{"formula": "AlF3", "case": "recoiling Al atom, α-AlF3 structure, bonded to 6 F, 176-atom cell at 0 K, kicked along [-0.73 1 -0.27 0.68], 43° from pointing at a bonded neighbour, on a line that passes 0.8 Å from the F atom 3.6 Å ahead, one trajectory after a recoil of 29.7 eV", "xc": "r²SCAN", "remark": "not checked against measurements", "energy stored in the relaxed damage [eV]": 6.52}
{"formula": "BN", "sg": "F-43m, No. 216", "case": "B knock-on, 4-fold coordinated by N, 184 atoms in the cell, 0 K, knock-on direction ≈3° from [111] and 3° from an outward bond vector, N atom 1.6 Å ahead and 0.1 Å off that line", "xc": "r2SCAN molecular dynamics", "remark": "not checked against measurements", "energy stored in the relaxed damage (after a recoil of 39.1 eV) [eV]": 14.63, "energy stored in the relaxed damage (after a recoil of 42.8 eV) [eV]": 14.63}
{"formula": "AlN", "sg": "P63mc, No. 186", "case": "Al knock-on, wurtzite-type, 192-atom supercell at 0 K, one trajectory, recoil atom 4-fold coordinated by N, launched with 88.7 eV along [-0.73 1 -0.27 -0.28], 43° from head-on with a bonding partner, N atom 3.5 Å along the launch line and 1.0 Å off it", "xc": "PBEsol on r2SCAN geometries", "remark": "not checked against measurements", "energy stored in the relaxed damage [eV]": 7.21}
{"formula": "MoS2", "case": "S knock-on, 2H, bonded to 3 Mo, 150 atoms at 0 K, r2SCAN+rVV10 lattice, kick [0.8 -1 0.2 -0.14], 60° off bond, 1.4 Å impact parameter with the S atom 2.8 Å ahead, one run after a 13.1 eV kick", "xc": "HSE06 on r2SCAN geometries", "remark": "not checked against measurements", "energy stored in the relaxed damage [eV]": 6.06}
{"formula": "CSi", "sg": "P63mc, No. 186", "case": "C knock-on, one simulation of a 67.5 eV primary knock-on atom with 4 bonds to Si on one of the crystallographically distinct 4H sites, supercell of 192 atoms at 0 K, launched in the [0.01 0.04 -0.05 1] direction, 69° from head-on to a bonded atom, along a line missing the silicon atom 3.1 Å ahead by 0.1 Å", "xc": "PBEsol on r2SCAN geometries", "remark": "not checked against measurements", "energy stored in the relaxed damage [eV]": 5.30}
{"formula": "GaP", "sg": "F-43m, No. 216", "case": "P knock-on, coordination 4 Ga, 144-atom box, 0 K, recoil angle ≈3° to [110] and 33° to a PKA-to-neighbor bond vector, impact parameter b = 0.2 Å for P 3.9 Å ahead", "xc": "r2SCAN molecular dynamics", "remark": "not checked against measurements", "energy stored in the relaxed damage (after a recoil of 15.7 eV) [eV]": 4.31, "energy stored in the relaxed damage (after a recoil of 17.2 eV) [eV]": 4.31, "energy stored in the relaxed damage (after a recoil of 18.8 eV) [eV]": 7.11, "energy stored in the relaxed damage (after a recoil of 20.6 eV) [eV]": 7.40}
{"formula": "Sb2Te3", "case": "Te knock-on, Bi2Te3-type, 3 Sb nearest neighbours, 140 atoms, 0 K, lattice fixed at r2SCAN+rVV10, PKA launched about 3° off [11-20], 42° away from a bonded neighbour, passing 0.2 Å from the Te atom lying 4.3 Å ahead, one run with an 8.29 eV PKA", "xc": "RPBE on r2SCAN geometries", "remark": "not checked against measurements", "energy stored in the relaxed damage [eV]": 2.14}